We ran HISS on BaGaN in P4/nmm (on the lattice of SrGaN) and found that its calculated VBM–CBM gap is 0.00 eV.